According to r2SCAN+rVV10, the reaction HfCp(NMe2)3 → C11H22HfN3* + H* (by C-H scission; HfCp(NMe2)3 = (cyclopentadienyl)tris(dimethylamido)hafnium) at a full inhibitor layer of trimethoxy(propyl)silane (bound by Si(nPr)(OMe)3 → SiC5H13O2* + CH2O* + ½ H2; 2.0 per nm²) on bare W(110) (1.48 nm² cell) (remark: the inhibitors move aside, over an unknown barrier) has a Bader charge of the reacting W atom at the transition state of 0.24 e, a Bader charge of the reacting C atom at the transition state of 0.29 e and a Bader charge of the reacting H atom at the transition state of -0.29 e.

At the optB88-vdW//r2SCAN+rVV10 level, the reaction Ru(chd)(CO)3 → RuC8H7O2* + H* + CO* (in which further bonds part too; Ru(chd)(CO)3 = tricarbonyl(1,3-cyclohexadiene)ruthenium) on bare copper(111) (0.88 nm² of surface per supercell) (remark: r2SCAN+rVV10 missed its lab check on barriers) shows a TS energy relative to separated reactants of 0.67 eV.

According to r2SCAN+rVV10, an isolated slab of 4 cation layers cleaved from bulk rutile SnO2 (P42/mnm) along the (110) plane (bare surfaces) (remark: not checked against measurements) has a bond length averaged over cation layer 1 as counted from each of the two surfaces of 2.052 Å and a bond length averaged over cation layer 2 as counted from each of the two surfaces of 2.062 Å.

According to ωB97M-V//ωB97X-D3(BJ), gaseous Ni(OAc)2 (name: bis(acetato)nickel) (remark: a ground state's spin is unsure) has a cation energy change on optimisation from the neutral molecule's geometry of -1.09 eV and an E(anion//anion) − E(anion//neutral) of -0.80 eV.